When a C dangling bond (backed by three Si) with added O near the interface of SiO2 on the polar faces of 4H-SiC (0.9 Å into the 4H-SiC from interface 2, the C face, (000-1), of 4H-SiC against SiO2) is calculated with HISS (remark: one site in one model; a lower structure may be missing; the same calculation in HSE06 missed its lab check), the defect level (+1/0) above EV of 4H-SiC is 0.66 eV.